First-principles data

| formula | space group | functional | result |
|---|---|---|---|
| N₂H₃I₃ | P2₁/m | r2SCAN+rVV10 | effective mass of electrons 0.66 m_e |
| magnesium indium vanadium oxide MgInVO₄ | P4₁22 | HSE06 | calculated E_gap 2.4 eV |
| intermetallic Ca₂Ga₅Sn | Cmcm | r2SCAN | electronic DOS at the Fermi energy 0.31 per eV per atom |
| cobalt gallium germanide Co₂GaGe | P4/mmm | r2SCAN | optical absorption per unit volume of a small spherical particle in water between 400 and 700 nm 17 μm²/μm³; optical absorption per unit volume of a small spherical particle in water between 700 and 1350 nm 9.2 μm²/μm³ |